When grain-boundary diffusion of Zn along the Σ11 (113)[1$\bar{1}$0] symmetric tilt boundary of fcc Cu is calculated with RPBE (remark: the same calculation in r2SCAN missed its lab check), the ΔE$_{seg}$ (reference: most stable solute site in bulk Cu, negative = segregation favored) is -0.07 eV.